DFT results

With harmonic transition-state theory on RPBE//rev-vdW-DF2, we obtain for the reaction Ir(MeCp)(chd)* → Ir(cyclo[CH2CHCHCHCHCH])(MeCp)* + H* on Ir(111) (chd: 1,3-cyclohexadiene) (remark: an adsorbate's ring lies on the surface, and has nearly left its metal) a log₁₀(k_−1/s⁻¹), reverse step, per site with θ = 1 for each reacting adsorbate, T = 300 °C of 3.3.